DFT results

optB86b-vdW gives orthorhombic Mg<sub>2</sub>LaZnHg (Cmcm, orthorhombic) (remark: doubtful: it includes the strain energy of another functional's geometry) a mixing energy relative to Mg<sub>2</sub>LaZn<sub>2</sub> and Mg<sub>2</sub>LaHg<sub>2</sub> in the I4/mmm structure of -1.703 meV per atom.